{"formula": "Al(N(CH3)2)2(hfac) adsorbed on Al/Cu-terminated η2-CuAl(001) (axes b < c < a)", "case": "hfac: hexafluoroacetylacetonate", "xc": "rev-vdW-DF2", "r_max(C–N), adsorbate-internal bonds [Å]": 1.49, "r_max(Al–O), adsorbate-internal bonds [Å]": 2.03, "r_max(O–C), adsorbate-internal bonds [Å]": 1.45, "r_max(C–C), adsorbate-internal bonds [Å]": 1.53, "r_max(C–F), adsorbate-internal bonds [Å]": 1.37}